Simulation summary

Crystal, Space group, System, Functional, Result
W3Tc, Fm-3m, (100) surface, r2SCAN, E_surf 3.69 J/m²
LiThFeH5, C222_1, -, r2SCAN, mean atomic volume 9.7 Å³ per atom
Na2TiO3, Cmc2_1, -, HSE06, net magnetization 0.00 μB/atom
Ta2Ni3Ir2Pt, P2_1/m, -, r2SCAN, mean atomic volume 13.7 Å³ per atom
Ba3Zr2Os2O12, Pn-3m, transition: Néel, r2SCAN fit to orders, paramagnetic Curie temperature θp by total-energy mapping of magnetic orders -746 K
LiMg3Mn2Te6, P1, -, r2SCAN, highest magnetic moment on any atom 4.29 Bohr magnetons; μ0M 0.27 T; magnitude of the spin polarisation P at the Fermi energy 100 %; magnetic energy difference ΔE = E_other − EFM (lowest-energy other order) 31 meV per magnetic atom
La5NiSe4, R-3m, -, r2SCAN+rVV10, mean atomic volume 27.7 Å³ per atom
Ti3Pt4, R-3, -, PBE, calculated energy band gap 0.00 eV